Computed values

formula, case, functional, remark, quadrupole coupling C_Q of ¹¹⁵In [MHz]
amorphous InGaZnO₄ generated with a cooling rate of 3 K/ps, "In atom (bonded to 5 O; 3.41 Å from the defect) at interstitial H (charge -1; as a hydroxyl; nearest metals Ga at 2.4 Å, Ga at 2.4 Å, In at 2.6 Å, In at 2.7 Å and In at 2.9 Å)", LAK on r2SCAN geometries, "such values missed their lab check, which had only other elements; a learned potential made the glass; metals trap two of the electrons, and in HSE06 such forms are almost never as stable as charge +1", 285